First-principles data

Task: estimate the RPBE result for Pt on a lattice site (Pt(Co)) in alpha-Co (remark: this method missed its lab check).
Answer: change in formation energy at a hydrostatic volume change of -1.5% 113 meV, change in formation energy at a hydrostatic volume change of +1.5% -107 meV, change in formation energy at -2% biaxial strain in the (001) plane 258 meV, change in formation energy at +2% biaxial strain in the (001) plane -216 meV, change in formation energy at -1% strain under uniaxial stress along [100] 35 meV and change in formation energy at +1% strain under uniaxial stress along [100] -31 meV